Simulation summary

BaW2O6 (C2/m) by r2SCAN+U => calculated minimum direct band gap 1.91 eV, calculated band-gap energy (incl. SOC) 1.84 eV
Ba2AgScO4 (P4/mmm) by HSE06 => calculated minimum direct band gap 3.30 eV, calculated band-gap energy (incl. SOC) 3.11 eV
CuV2O6 (Cmmm) by HSE06 => calculated minimum direct band gap 3.74 eV, density 3.17 g/cc, E_compound − E_competing phases 22 meV per atom
pseudobrookite magnesium dititanate by HSE06 => calculated minimum direct band gap 4.53 eV [experiment: band gap 3.6 eV (298 K)]